DFT results

## single-layer ZrSe$_2$ on a TiS$_2$ electrode
r2SCAN+rVV10 with HSE06 band edges results
remark: this method failed a lab check: a barrier's change between two contacts, against spectra
electron barrier: 0.903 eV
hole barrier: 0.139 eV

## monoclinic Sc$_2$Si$_2$O$_7$ (110) with a cubic Au (100) overlayer, fit 3
r2SCAN+rVV10 with HSE06 band edges results
remark: this method failed a lab check: a barrier's change between two metals on one substrate
electron barrier: 2.48 eV
hole barrier: 3.91 eV

## cubic CdTe (100) with a tetragonal TaRu (101) overlayer
r2SCAN+rVV10 with HSE06 band edges results
remark: this method failed a lab check: a barrier's change between two metals on one substrate
electron barrier: 0.568 eV
hole barrier: 0.723 eV

## rhombohedral RbYS$_2$ (0001) with a monoclinic NbSe$_3$ (10$\bar{1}$) overlayer
r2SCAN+rVV10 with HSE06 band edges results
remark: this method failed a lab check: a barrier's change between two metals on one substrate
electron barrier: 2.91 eV
hole barrier: 0.309 eV

## P63/mmc Ti2AlC(0001) on Fm-3m BaO(100)
r2SCAN+rVV10 with HSE06 band edges results
remark: this method failed a lab check: a barrier's change between two metals on one substrate
electron barrier: -0.125 eV
hole barrier: 3.35 eV

## InSe (0001) (P6$_3$/mmc) with a hexagonal WN (10$\bar{1}$0) overlayer
r2SCAN+rVV10 with HSE06 band edges results
remark: this method failed a lab check: a barrier's change between two metals on one substrate
electron barrier: 0.502 eV
hole barrier: 0.620 eV

## Pb (111) deposited on CaZrO$_3$ (001)
r2SCAN+rVV10 with HSE06 band edges results
electron barrier: 1.88 eV

## cubic InSb (110) with a tetragonal MnAl (201) overlayer
r2SCAN+rVV10 with HSE06 band edges results
remark: this method failed a lab check: a barrier's change between two metals on one substrate
electron barrier: -0.272 eV
hole barrier: 0.360 eV

## Pt (001) deposited on LiGaO$_2$ (010)
r2SCAN+rVV10 with HSE06 band edges results
electron barrier: 2.08 eV

## Ni (001) deposited on polar orthorhombic hafnia-structured HfO$_2$ (100)
r2SCAN+rVV10 with HSE06 band edges results
electron barrier: 2.07 eV
experiment: Ni on HfO2: Schottky barrier for electrons = 3.4 eV (ALD film on (100) Si, internal photoemission)

## monoclinic ScTaO$_4$ (010) with an orthorhombic MoP$_2$ (010) overlayer, fit 2
r2SCAN+rVV10 with HSE06 band edges results
remark: this method failed a lab check: a barrier's change between two metals on one substrate
electron barrier: 3.09 eV
hole barrier: 2.70 eV

## rhombohedral Ga$_2$O$_3$ (0001) with a tetragonal TaO$_2$ (100) overlayer
r2SCAN+rVV10 with HSE06 band edges results
remark: this method failed a lab check: a barrier's change between two metals on one substrate
electron barrier: 0.279 eV
hole barrier: 4.36 eV

## orthorhombic Ba$_2$PdF$_6$ (100) with a cubic Na (100) overlayer
r2SCAN+rVV10 with HSE06 band edges results
remark: this method failed a lab check: a barrier's change between two metals on one substrate
electron barrier: 1.26 eV
hole barrier: 2.77 eV

## Fe$_3$Si/ZnS (110)
r2SCAN with HSE06 band edges results
remark: this method failed a lab check: a barrier's change between two contacts on one III–V crystal; this method failed a lab check: a barrier's change between two nitrides or other such compounds on Si or Ge
electron barrier: 1.95 eV
hole barrier: 1.41 eV

## Rh(111) on Li2O(111) (antifluorite structure)
r2SCAN+rVV10 with HSE06 band edges results
electron barrier: 5.02 eV

## hexagonal MoS$_2$ (0001) with a cubic LaRh$_2$ (111) overlayer
r2SCAN+rVV10 with HSE06 band edges results
remark: this method failed a lab check: a barrier's change between two metals on one substrate
electron barrier: 0.476 eV
hole barrier: 0.970 eV

## hexagonal MoTe$_2$ (0001) with a cubic VH$_2$ (111) overlayer
r2SCAN+rVV10 with HSE06 band edges results
remark: this method failed a lab check: a barrier's change between two metals on one substrate
electron barrier: 0.232 eV
hole barrier: 0.977 eV

## Cmcm Pd3Te2(010) on P-4m2 CdZnTe2(001) [zincblende (100)]
r2SCAN+rVV10 with HSE06 band edges results
remark: this method failed a lab check: a barrier's change between two metals on one substrate
electron barrier: 0.927 eV
hole barrier: 0.602 eV

## tetragonal CuInTe$_2$ (110) with a cubic TiRu (110) overlayer
r2SCAN+rVV10 with HSE06 band edges results
remark: this method failed a lab check: a barrier's change between two metals on one substrate
electron barrier: 0.0677 eV
hole barrier: 0.764 eV

## trigonal GaPO$_4$ (0001) with a cubic Pd (111) overlayer
r2SCAN+rVV10 with HSE06 band edges results
remark: this method failed a lab check: a barrier's change between two metals on one substrate
electron barrier: 3.04 eV
hole barrier: 3.67 eV

## single-layer antimonene on a TiN (100) electrode
r2SCAN+rVV10 with HSE06 band edges results
remark: this method failed a lab check: a barrier's change between two contacts, against spectra
electron barrier: 0.272 eV
hole barrier: 1.20 eV

## Pnma Ni2Si(001) on Fm-3m BaSe(100)
r2SCAN+rVV10 with HSE06 band edges results
remark: this method failed a lab check: a barrier's change between two metals on one substrate
electron barrier: 0.901 eV
hole barrier: 1.77 eV

## orthorhombic Bi$_2$O$_2$S (110) with a tetragonal Cr$_5$B$_3$ (112) overlayer
r2SCAN+rVV10 with HSE06 band edges results
remark: this method failed a lab check: a barrier's change between two metals on one substrate
electron barrier: -0.563 eV
hole barrier: 1.90 eV

## trigonal Te (10$\bar{1}$0) with a hexagonal Ta$_4$AlC$_3$ (0001) overlayer
r2SCAN+rVV10 with HSE06 band edges results
remark: this method failed a lab check: a barrier's change between two metals on one substrate
electron barrier: 0.218 eV
hole barrier: 0.194 eV